[r²SCAN+rVV10] 0.25 ML O(hcp)/Ru(0001)-(2×2), Cl atom (bonded to Zr) of intact adsorbed ZrCl4, coverage 0.99 per nm²: bond length Cl-Zr = 2.35 Å, height above the adsorbate-free surface's top heavy atom = 3.7 Å
[ωB97X-D3(BJ)] gaseous HfMe(NMe2)⁻, doublet, anion of: (dimethylamido)(methyl)hafnium (remark: more diffuse functions might bind the anion more): zero-point energy = 3.074 eV
[HSE06 on r²SCAN geometries] amorphous mixed oxide of indium, gallium and zinc in the atomic proportions 1:1:2, O atom (bonded to 2 In and 1 Zn; 2.84 Å from the defect) at an O vacancy (charge 0; the missing O was bonded to 2 In and 2 Zn; nearest metals Zn at 1.7 Å, In at 2.0 Å, In at 2.1 Å, Zn at 2.4 Å and In at 3.2 Å) (remark: such values missed their lab check; a learned potential made the glass): quadrupole coupling C_Q of ¹⁷O = 4.27 MHz
[r²SCAN+rVV10//rev-vdW-DF2] reaction Rh(EtCp)(cod)* + H* → Rh(cod)* + EtCpH* on Rh(111), EtCpH: 1-ethylcyclopentadiene, cod: 1,5-cyclooctadiene (remark: this method puts whole depositions too far uphill; the slab's lower magnetic state isn't used): reaction energy (each species adsorbed separately) = -1.61 eV
[PBE0-D3(BJ) on r²SCAN+rVV10 geometries] a-SiCN:H with 39 at.% H (modeled as Si36N22C28H54), reaction Si-CH3 + H2S → Si-SH + CH4 of one molecule with one Si-CH3 bond, at one 1.88 Å bond picked for a low transition state, with the attacked Si bonded to 1 N and 3 C, and the leaving C to 3 H and 1 Si at angles of 106°, 112° and 116° to the bond (remark: not checked against measurements; the glass is a bond-switching model): energy of the molecule beside the bond before it reacts (relative to the free gas and the empty glass) = -0.44 eV
[RPBE//rev-vdW-DF2] Ni(cyclo[CCHCHCHCH])Cp adsorbed on Ni-terminated δ-Ni2Si(100) (axes b < a < c) (remark: the same calculation in rev-vdW-DF2 missed its lab check): formation energy (against Ni(s), CH4(g) and H2(g)) = 12.36 eV
[r²SCAN+rVV10] a free-standing (100) film of 6 cation layers cut from antipolar orthorhombic (Pbca) HfO2, indexed on a 10.0 × 5.2 × 5.0 Å cell, at +3% biaxial strain, bare (remark: not checked against measurements; it may have no barrier to the lower form; only metastable): mean bond length in cation layer 1 (counted from the surface, mean of both faces) = 2.076 Å, mean bond length in cation layer 2 (counted from the surface, mean of both faces) = 2.152 Å, mean bond length in cation layer 3 (counted from the surface, mean of both faces) = 2.158 Å
[ωB97M-V//ωB97X-D3(BJ)] gaseous RuHCl2⁺, cation of: dichlorohydridoruthenium: ground-state spin multiplicity = 3
[scalar-relativistic LDA] an isolated pair of neutral K and Os atoms, lowest electronic state found, classical scattering by the repulsive part of the potential, by centre-of-mass energy (remark: not checked against measurements): momentum-transfer cross section (at 100 eV) = 4.12 Å², momentum-transfer cross section (at 300 eV) = 2.62 Å², momentum-transfer cross section (at 1000 eV) = 1.46 Å², momentum-transfer cross section (at 3000 eV) = 0.760 Å²
[r2SCAN meta-GGA] Al on Ta's site in amorphous Ir45Ta55, mean over sites (remark: a learned potential made the glass): Bader charge of Al = 1.61 e, Bader volume of Al = 7.0 Å³, magnetic moment of Al = 0.0 μB, distance from Al to its nearest atom = 2.55 Å
[ωB97M-V//ωB97X-D3(BJ)] ReO2Cl2⁺ → ReO2Cl⁺ + Cl (gas phase) (remark: not checked against measurements): dissociation energy at 0 K = 4.04 eV
[r2SCAN meta-GGA] amorphous mixed oxide of indium, gallium and zinc in the atomic proportions 1:4:1, Ga atom (bonded to 4 O; 3.63 Å from the defect) at an O vacancy (charge 0; the missing O was bonded to 1 In and 2 Ga; nearest metals Ga at 1.3 Å, Ga at 1.6 Å, In at 2.2 Å, In at 3.4 Å and Ga at 3.4 Å) (remark: not checked against measurements; a learned potential made the glass; with the core hole its sign may differ): initial-state Ga 1s binding-energy shift (relative to its element's mean in the defect-free film) = 0.29 eV, initial-state Ga 1s binding-energy shift (relative to the same atom without the defect) = 0.13 eV